AlGa7N5As3 in P3m1 ((0001) in-plane biaxial strain of -4.5%, no out-of-plane cell relaxation) was studied in r2SCAN, where its density of states within about 0.4 eV of the Fermi level equals 0.072 states/eV per atom, its energy relative to the unstrained cell equals 61.91 meV/atom and its mean in-plane stress, positive in tension equals -16.21 GPa.

Within PBEsol, Ni2CoPt6Cd3 in C2/m is found to have a density of states within about 0.4 eV of the Fermi level of 0.886 states/eV per atom, a spin polarisation near the Fermi level of -42.11 %, a shear modulus (Hill average) of 74.13 GPa, a Young's modulus (Hill average) of 198.3 GPa, a largest spin moment on one atom of 2.002 μB and a Poisson's ratio (Hill average) of 0.338.

Within optB88-vdW, GaAlNAs in Pmc2_1 is found to have a density of states within about 0.4 eV of the Fermi level of 0.033 states/eV per atom.

barium disilicide in P6_3/mmc (with the lattice vectors of SrSi2) was studied in HSE06, where its density of states within about 0.4 eV of the Fermi level equals 0.263 states/eV per atom.

manganese diboride in P6_3/mmc was studied in HSE06, where its density of states within about 0.4 eV of the Fermi level equals 0.244 states/eV per atom, its spin polarisation near the Fermi level equals -13.61 % and its largest spin moment on one atom equals 3.222 μB. When MnB2 (P6/mmm) is measured, the ordered moment is 2.6 μB (for Mn, 77 K).

Within LDA, B2 MgAg in Pm-3m is found to have a density of states within about 0.4 eV of the Fermi level of 0.296 states/eV per atom.

Ta8Si3C in P422 was studied in r2SCAN+rVV10, where its density of states within about 0.4 eV of the Fermi level equals 0.490 states/eV per atom.

Within PBEsol+SOC, Al2RuMnMg2 in Cmmm is found to have a density of states within about 0.4 eV of the Fermi level of 0.606 states/eV per atom, a largest spin moment on one atom of 2.699 μB and a largest orbital moment on one atom, in size of 0.028 μB.

Within HSE03+SOC, Al3Cu2CoCa3Sr3 in Cm (at p = 1 GPa) is found to have a density of states within about 0.4 eV of the Fermi level of 0.755 states/eV per atom.

LaNiGe3 in I4mm was studied in PBEsol (remark: doubtful), where its density of states within about 0.4 eV of the Fermi level equals 0.281 states/eV per atom.

Ti6Nb2VZn3 in Cmmm was studied in PBEsol, where its density of states within about 0.4 eV of the Fermi level equals 1.258 states/eV per atom, its highest zone-centre vibration of the computed cell equals 257.6 cm⁻¹ and its energy of mixing from Ti2VZn and Ti2NbZn in the P4/mmm structure equals 8.590 meV/atom.

Ga5B2As4Sb3 in R3m was studied in r2SCAN, where its density of states within about 0.4 eV of the Fermi level equals 0.047 states/eV per atom.

Within r2SCAN, Zn4AgLiAu6 in I4/mmm is found to have a density of states within about 0.4 eV of the Fermi level of 0.244 states/eV per atom and an energy of mixing from Au3AgZn2 and Au3LiZn2 in the P4/mmm structure of -0.045 meV/atom.

BiInScO2 in I4mm was studied in HSE06, where its density of states within about 0.4 eV of the Fermi level equals 0.165 states/eV per atom.

NiCo2Al in P4/mmm was studied in optB88-vdW, where its density of states within about 0.4 eV of the Fermi level equals 1.223 states/eV per atom, its spin polarisation near the Fermi level equals -54.78 % and its largest spin moment on one atom equals 1.187 μB.

SnIn2Cu6Rh3 in C2/m was studied in r2SCAN, where its density of states within about 0.4 eV of the Fermi level equals 0.292 states/eV per atom, its highest zone-centre vibration of the computed cell equals 236.1 cm⁻¹ and its energy of mixing from RhCu2In and RhCu2Sn in the P4/mmm structure equals -8.718 meV/atom.

Within r2SCAN, W2NbTaC2 in Pm is found to have a density of states within about 0.4 eV of the Fermi level of 0.375 states/eV per atom.

Within TASK, MnCo3Al2 in P4/mmm is found to have a density of states within about 0.4 eV of the Fermi level of 0.638 states/eV per atom, a spin polarisation near the Fermi level of -20.26 % and a largest spin moment on one atom of 3.529 μB.

Within vdW-DF3-opt1, Cd2Ca3Ba5 in P1 is found to have a density of states within about 0.4 eV of the Fermi level of 1.279 states/eV per atom.

Al9Y2La in R-3m was studied in LDA, where its density of states within about 0.4 eV of the Fermi level equals 0.497 states/eV per atom.

SnPt5 in P-1 was studied in SCAN+rVV10, where its density of states within about 0.4 eV of the Fermi level equals 0.745 states/eV per atom.

CdB2 in P6/mmm was studied in BEEF-vdW (remark: doubtful: it relaxed to a cell whose proportions differ from the given one's by over 8%), where its density of states within about 0.4 eV of the Fermi level equals 0.284 states/eV per atom.

Cd9InSb2 in P-3m1 was studied in r2SCAN, where its density of states within about 0.4 eV of the Fermi level equals 0.321 states/eV per atom.

Within PBEsol, MgScCu4 in F-43m is found to have a density of states within about 0.4 eV of the Fermi level of 0.509 states/eV per atom.

Within r2SCAN+D3(BJ)-ATM, WHf3O8 in Immm (with the lattice vectors of Ir3WO8) is found to have a density of states within about 0.4 eV of the Fermi level of 0.459 states/eV per atom.

Within rVV10, AlZn3Mg2 in R-3m is found to have a density of states within about 0.4 eV of the Fermi level of 0.330 states/eV per atom.

Within r2SCAN, pyrite-type platinum dibismuthide in Pa-3 is found to have a density of states within about 0.4 eV of the Fermi level of 0.345 states/eV per atom.

Within r2SCAN, Ir5RuCr2 in I4/mmm (remark: doubtful) is found to have a density of states within about 0.4 eV of the Fermi level of 0.732 states/eV per atom, a spin polarisation near the Fermi level of 25.45 %, a highest zone-centre vibration of the computed cell of 232.1 cm⁻¹ and a largest spin moment on one atom of 2.425 μB.

L12 Pd3V was studied in HSE06, where its density of states within about 0.4 eV of the Fermi level equals 0.785 states/eV per atom, its spin polarisation near the Fermi level equals 31.57 % and its largest spin moment on one atom equals 2.229 μB.

Bi3Cu4Ag4Sb in P-43m was studied in PBEsol, where its density of states within about 0.4 eV of the Fermi level equals 0.357 states/eV per atom, its highest zone-centre vibration of the computed cell equals 177.2 cm⁻¹ and its energy of mixing from AgCuSb and AgCuBi in the F-43m structure equals 0.123 meV/atom.

CdZn2Ti3 in Cmmm was studied in r2SCAN, where its density of states within about 0.4 eV of the Fermi level equals 0.569 states/eV per atom, its spin polarisation near the Fermi level equals 12.37 % and its largest spin moment on one atom equals 0.903 μB.

Within LDA, FeIr5 in Cmmm is found to have a density of states within about 0.4 eV of the Fermi level of 1.151 states/eV per atom and a largest spin moment on one atom of 1.556 μB.